crystal  symmetry  system  theory  computed gap between filled and empty levels [eV]  net spin moment of the cell [μB]  largest spin moment on one atom [μB]
rhombohedral Ba3NiO4  R-3c, #167  potassium atom occupying a barium lattice site (KBa), site fraction 1/12  DFT-HSE06  0.951  9  1.843
wolframite-type scandium niobate  -  molybdenum atom occupying a niobium lattice site (MoNb), site fraction 1/4  RS-DDH  2.424  1  0.547